First-principles data

[r²SCAN] monoclinic Pd2CuAg7 (space group Pm, #6), (21-1) surface plane: adsorption energy of whole H2 in r2SCAN = -0.22 eV
[r²SCAN] orthorhombic ScThAsTe2 (space group Cmcm, #63), (130) surface plane: adsorption energy of whole H2 in r2SCAN = -0.18 eV
[r²SCAN] orthorhombic La3Cu4Ge4 (space group Immm, #71), (121) surface plane: adsorption energy of whole H2 in r2SCAN = -0.15 eV
[r²SCAN] osbornite (TiN), (100) surface plane: adsorption energy of whole H2 in r2SCAN = -0.08 eV